Crystal & Symmetry & Theory & Remark & E_mix (ref. AlCo2Ni and AlRh2Ni, both P4/mmm) [meV atom⁻¹] \\
\hline
Al2Co3RhNi2 & Fmmm & AM05+SOC & doubtful: it includes the strain energy of another functional's geometry & 36.31 \\